First-principles data

Formula	System	Functional	Remark	C 1s BE (vs. E_vac of the adsorbate-free surface, one-point calibration to experiment) [eV]
α-cristobalite SiO2(101) with 4.9 single silanols per nm²	C atom (in a molecule with no bond to the surface; bonded to 3 H and C) of intact adsorbed Si(nPr)(OMe)3, coverage 0.61 per nm²	r²SCAN ΔSCF on r²SCAN+rVV10 geometries	its lab check passed, but had no case like this	291.06
amorphous HfO2 with 6.7 OH per nm²	C atom (bonded to 2 F, and to O and Hf of the surface) of intact adsorbed CF2, coverage 0.84 per nm²	HSE06 ΔSCF on r²SCAN+rVV10 geometries	its lab check passed, but had no case like this; one small patch, and a learned potential made the glass; partly dissociated, with a bond stretched by over 18%; at best metastable, as a reacted form is lower; a bond of the surface opens	293.29